Calculations on a coherent, periodic multilayer of rock-salt-type SrO and BaO with layers parallel to (111) (alternating layers 1 and 1 cation planes thick, mechanically free) with PBEsol (remark: not checked against measurements) yield an energy relative to 0.5 rock-salt SrO + 0.5 rock-salt BaO of 39.5 meV per formula unit.